| compound | space group | system | method | remark | result |
|---|---|---|---|---|---|
| substitutional F at the O site in amorphous InGaZnO4 quenched at 270 K/ps | - | O site with Ga–O = 1.89 Å and Zn–O = 2.04, 2.04, 2.10 Å before defect formation, EF = E_CBM, chemical potentials from ½F2 and ½O2 | DD-PBE0 | a learned potential made the glass; not checked against measurements; one site in one model; may include the glass's own relaxation | E_form, charge state +1 -0.76 eV |
| polar dissociation of an isolated SnF3(OH) molecule to SnF3⁺ and OH⁻ by electron impact | - | - | PBE0-D3(BJ)//ωB97X-D3(BJ) | not checked against measurements | thermochemical threshold at 0 K 12.06 eV |
| a Si dangling bond (backed by two Si and one O) with added OH near the interface of HfO2 on Si(001) | - | 0.6 Å into the Si from interface 2, the lower (001) face of Si against HfO2 | HSE06 hybrid DFT | one site in one model | total spin magnetization in charge state 0 0.00 Bohr magnetons |
| an intermediate of the gas-phase ligand exchange Ta((CH3)3CN)(N(CH3)2)3 + AlH3 → TaH((CH3)3CN)(N(CH3)2)2 + AlH2(N(CH3)2) | - | singlet, with both the old and the new bonds | PBE0-D3(BJ)//ωB97X-D3(BJ) | not checked against measurements | H(298 K) − ΣH(free reactants, 298 K) -157.1 kJ/mol |
| C (carbon) | Fd-3m, #227 | relaxed [111] tensile loading at a fixed hydrostatic pressure of 4 GPa, with the pressurized crystal as the stress and strain reference | r2SCAN meta-GGA | - | stiffness of the softest long-wavelength acoustic mode at a tensile strain of 12.5% 81.1 GPa |
| ZrO2:(Sc,Ta) in the polar Pca2₁ phase, on 6.25% and 6.25% of cation sites respectively | - | σ = 0, Zr28Sc2Ta2O64 SQS (one configuration), monodomain, direction 1 = longest axis, direction 3 = +P defined from the fluorite structure | r2SCAN+rVV10 | not checked against measurements | piezoelectric strain constant d33 -2.5 pm/V; piezoelectric strain constant d31 -3.1 pm/V; piezoelectric strain constant d32 -2.9 pm/V; piezoelectric strain constant d15 -3.2 pm/V; piezoelectric strain constant d24 8.4 pm/V; d33,f (clamped film, along c) -4.38 pm/V |
| wurtzite-type AlN doped with beryllium on 8.33% of the cation sites and oxygen on 8.33% of the anion sites | - | fully relaxed Al44Be4N44O4 supercell, one special quasi-random structure | r2SCAN+rVV10 | - | mean basal-plane Born effective charge of O (⊥ c) -2.16 e; mean Z*∥(O), parallel to c -2.43 e |
| P-substituted 4H-SiC (P63mc, 2.08% of C atoms replaced, dopant density 1.0×10²¹ cm⁻³) | - | ordered neutral h-site dopants, 4 Si neighbors, undoped-host lattice (r2SCAN), site sym. 3m, w/o SOC | TASK on r2SCAN geometries | not checked against measurements | calculated EC − EV of the undoped host 2.954 eV |
| V_O in a-In-Ga-Zn-O (In:Ga:Zn = 1:1:2) | - | simulation cell of 162 atoms, sample ID 3 | HSE06 (relaxed in HSE06) + transition-state theory with r2SCAN prefactors | a learned potential made the glass; not checked against measurements | log10 of the defect diffusion coefficient in cm²/s for charge state +2 at 100 °C -20.5; log10 of the defect diffusion coefficient in cm²/s for charge state +2 at 200 °C -16.1; log10 of the defect diffusion coefficient in cm²/s for charge state +2 at 300 °C -13.3; log10 of the defect diffusion coefficient in cm²/s for charge state +2 at 400 °C -11.4 |
| Ni(dmap)2 + H → Ni(CH3N(CH3)CH2CH(CH2)O)(dmap) + H2 (abstraction, gas phase) | - | dmap: 1-dimethylamino-2-propoxide | ωB97M-V//ωB97X-D3(BJ) | spin-contaminated | Eckart transmission coefficient for the highest-energy transition state at 100 °C 3.2; Eckart transmission coefficient for the highest-energy transition state at 200 °C 2; Eckart transmission coefficient for the highest-energy transition state at 300 °C 1.6; Eckart transmission coefficient for the highest-energy transition state at 400 °C 1.4 |
| gas-phase oxidative addition Ru(PhEt) + SiH4 → RuH(PhEt)(SiH3) | - | PhEt: ethylbenzene | PW6B95-D3(BJ)//ωB97X-D3(BJ) (ωB97X-V for some structures) | the same calculation in ωB97M-V missed its lab check on transition metals' reaction enthalpies | reaction enthalpy ΔHr (298 K) -172.7 kJ/mol |
| gas-phase dissociative electron attachment e⁻ + WF6(NMe3) → WF5(NMe3) + F⁻ | - | - | ωB97M-V//ωB97X-D3(BJ) | not checked against measurements | thermochemical threshold at 0 K 0.32 eV |
| AlCu3 | Pmmn, #59 | hop of a host Al atom into an adjacent Al vacancy, migration vector (-1, 0, 0) in lattice coordinates, length 4.19 Å, a < b setting | r2SCAN meta-GGA | not checked against measurements | migration energy Em 4.03 eV |
| atomic fluorine adsorbed as a layer on Si-terminated Mo5Si3(110) | - | slab area 1.01 × 10⁻¹⁴ cm² per cell | harmonic free energies on optB88-vdW//rev-vdW-DF2 | not checked against measurements; rough, and ignores reactions; a lower bound, as no denser layer was counted | θeq at 200 °C and 10 Pa F2 17.9 per nm²; θeq at 300 °C and 10 Pa F2 17.9 per nm²; θeq at 400 °C and 10 Pa F2 17.9 per nm² |
| hydroxylated α-Al2O3(0001) surface with 15.3 bridging OH groups per nm² | - | Cl atom (in Cl4Ta; bonded to Ta; accepting an H bond from O; one of 4 alike) of the adsorbed product of the step O-H* + TaCl5 → O-TaCl4* + HCl, adsorption density 0.73 nm⁻² | PBEsol ΔSCF on r2SCAN+rVV10 geometries | its lab check passed, but had no case like this; the product may have lower forms | Cl 2p3/2 binding energy (referenced to the vacuum level of the adsorbate-free surface, calibrated to one measured line) 202.49 eV |
| bare Pd(110) | - | 0.86 nm² cell | rev-vdW-DF2//r2SCAN+rVV10 | its electronic state is in doubt; r2SCAN+rVV10's magnetism here may be an artefact | WF 5.04 eV |
| oxygen vacancy near the a-Al2O3/a-In3GaZn2O8 interface | - | 1.7 Å into the amorphous In3GaZn2O8 from interface 2, total charge 0, reaction: the O vacancy + H2 → 2 H on its cations | r2SCAN + harmonic transition-state theory | one path at one site in one model; an end point may not be fully relaxed; only H's modes are counted; no tunnelling; not checked against measurements | H/D KIE for the forward step at 125 °C 3.9; H/D KIE for the forward step at 400 °C 2.7; KIE (kH/kD) of the reverse reaction at 125 °C 2.4; KIE (kH/kD) of the reverse reaction at 400 °C 1.8 |
| Ga-N bond breaking by HBr(aq) in GaN modeled as a Ga(OH)2(H2O)-NHGa(OH)2(H2O) cluster | - | via initial addition of the incoming ligand to the metal, 1 M etchant as a preformed complex, 3 added explicit waters | ωB97M-V/C-PCM//B3LYP-D4 | this method missed its lab check; the metal has fewer neighbors than in many solids, so may react far more easily than its film; the metal may hold too few waters; ωB97M-V's barriers on metals are below measured ones; forms with a further bridge, which can be much lower, were left out | activation free energy at 25 °C (largest rise from the reactants or any earlier minimum) 41.6 kJ/mol; log10 k (Eyring, per bond, k in s⁻¹, 25 °C, 1 M preassociated etchant) 5.5 |
| 3-atom W cluster on chlorinated monoclinic HfO2(-111), with 2.3 terminal Cl and 6.9 bridging Cl per nm² | - | minimum-energy geometry found, adsorbate–surface reaction allowed | r2SCAN+rVV10 | this method missed its lab check; may include a change of the surface itself; it reacts with the surface, and a lower structure may well be missing | cluster binding energy per atom vs. separated adatoms on the surface (positive = bound) 1.38 eV |
| clean Cu(111) surface | - | C atom (bonded to 2 H, C and Si) of intact adsorbed Si(nPr)(OMe)3, adsorption density 0.67 nm⁻² | RPBE ΔSCF on r2SCAN+rVV10 geometries | not checked against measurements; the hole is probably overscreened in this small cell | core-level C 1s binding-energy shift (relative to C bonded to 2 H, C and Si in gaseous Si(nPr)(OMe)3, after adding the adsorbate-free surface's work function) -0.09 eV |
| clean Mo(110) surface | - | MoOF4 adsorbed on a full inhibitor layer of (dimethylamino)trimethylsilane (bound by SiMe3(NMe2) → SiC5H14N* + ½ H2; 2.0 per nm²), less one molecule per cell,, 1.54 nm² of surface per supercell | rev-vdW-DF2//r2SCAN+rVV10 | not checked against measurements; its electronic state is in doubt | molecular E_ads, negative for exothermic adsorption -3.82 eV |
| HF2⁻ attack on cluster-modeled low-k organosilicate (Si(CH3)2(OH)-OSi(OH)3) in water with Si-O bond rupture | - | reactants plus 3 explicit H2O, etchant conc. 1 M, direct non-adduct route | ωB97M-V/C-PCM//B3LYP-D4 | this method missed its lab check; a lower path may exist | activation free energy at 25 °C (largest rise from the reactants or any earlier minimum) 85.4 kJ/mol; log10 of the Eyring rate constant per bond (s⁻¹) at 25 °C and 1 M etchant -2.2 |
| a-In-Zn-O (cation ratio In:Zn = 1:3) | - | Zn atom (bonded to 4 O; 3.71 Å from the defect) at an O vacancy holding one H (charge -1; as H on metal; the missing O was bonded to 2 In and 2 Zn; nearest metals Zn at 1.8 Å, In at 2.0 Å, In at 2.3 Å, Zn at 2.4 Å and Zn at 3.3 Å) | HSE06 on r2SCAN geometries | such values missed their lab check; a learned potential made the glass; it may ionize in a larger cell; metals trap two of the electrons, and in HSE06 such forms are almost never as stable as charge +1; the sign means little, as η is near 1 | ⁶⁷Zn quadrupole coupling constant (C_Q) -29.5 MHz |
| the gas-phase dissociation ZnMe(O2CH)⁺ → Zn(O2CH) + CH3⁺ | - | - | ωB97M-V//ωB97X-D3(BJ) | not checked against measurements | reaction energy for dissociation at 0 K 3.06 eV |
| reaction SiF* + H* → HF* + Si* on Ni/Si-terminated NiSi(010) (axes b < a < c) | - | - | harmonic transition-state theory on rev-vdW-DF2 | this method missed its lab check on barriers | log10 k_fwd (s⁻¹ per site, unit coverages) at 200 °C -10.1; log10 k_fwd (s⁻¹ per site, unit coverages) at 300 °C -6.0; log10 k_fwd (s⁻¹ per site, unit coverages) at 400 °C -3.2; common logarithm of the rate constant of the back reaction in s⁻¹ per site, at 300 °C and unit coverages 8.8 |
| gas-phase dissociative ionization e⁻ + TiCpMe → TiMe + Cp⁺ + 2 e⁻ | - | - | PBE0-D3(BJ)//ωB97X-D3(BJ) | not checked against measurements | thermochemical threshold at 0 K 12.45 eV |
| polar orthorhombic (Pca21) Hf0.5Zr0.5O2 with S on 3.12% of the anion sites | - | stress-free, one quasi-random Hf16Zr16O62S2 cell | DFT-LDA | not checked against measurements | isotropic aggregate bulk modulus, (KV + KR)/2 221 GPa; polycrystalline shear modulus in the Hill approximation 106 GPa |
| tetragonal (P42/nmc) ZrO2 co-doped with La on 6.25% and Ge on 3.12% of the cation sites, with compensating vacancies on 1.56% of the O sites | - | fully relaxed Zr29La2GeO63 supercell, one special quasi-random structure | HSE06 on r2SCAN+rVV10 geometries | not checked against measurements | energy of the highest filled state with respect to the polar Pca2_1 phase's, with the anions as the alignment reference -0.13 eV; conduction-band-minimum shift from the polar Pca21 phase's value, anion-aligned 0.08 eV |
| C49 titanium disilicide | Cmcm, #63 | (101) single crystal, in-plane transport perpendicular to [10-1], fully diffuse surface scattering (p = 0) | r2SCAN + a Boltzmann size-effect model | not checked against measurements; its bulk resistivity comes from a calculation that missed its lab check | electrical resistivity at T = 295 K for a square cross-section interconnect line with 5 nm width 136 μΩ-cm; electrical resistivity at T = 295 K for a square cross-section interconnect line with 10 nm width 86.8 μΩ-cm; electrical resistivity at T = 295 K for a square cross-section interconnect line with 20 nm width 61.4 μΩ-cm |
| the gas-phase dissociative ionization e⁻ + SiH(SiH3)2 → SiH3SiH⁺ + SiH3 + 2 e⁻ | - | - | B2GP-PLYP-D3(BJ)//ωB97X-D3(BJ) | not checked against measurements | thermochemical threshold at 0 K 10.74 eV |
| GaP (gallium monophosphide) | - | Ru_i | HSE06 hybrid DFT | a lower state may be missing; less sure for a partly filled d or f shell; this method missed its lab check | (+/2+) charge transition level above the VBM 0.47 eV; (+/2+) charge transition level below the CBM 1.79 eV; (0/+) charge transition level above the VBM 0.95 eV; (0/+) charge transition level below the CBM 1.31 eV; (2-/0) charge transition level above the VBM 1.95 eV; (2-/0) charge transition level below the CBM 0.31 eV |
| gaseous In(OiPr)3 | - | name: triisopropoxoindium | binary-encounter-Bethe (BEB) theory on Hartree-Fock orbitals with an ωB97M-V threshold | not checked against measurements | total cross section for ionization by electron impact at 70 eV 32.1 Å²; total cross section for ionization by electron impact at 100 eV 31.9 Å²; total cross section for ionization by electron impact at 200 eV 26.2 Å²; total cross section for ionization by electron impact at 500 eV 15.8 Å²; total cross section for ionization by electron impact at 1000 eV 9.69 Å² |